## GaAl<sub>3</sub>P<sub>4</sub> (P-43m), substitutional Gd impurity at the Al site (Gd<sub>Al</sub>), an ordered alloy
r2SCAN meta-GGA results
Bader charge on Gd for defect charge state q = 0: 1.71 e

## rhombohedral lanthanum aluminate, substitutional Gd impurity at the La site (Gd<sub>La</sub>)
r2SCAN meta-GGA results
Bader charge on Gd for defect charge state q = 0: 2.21 e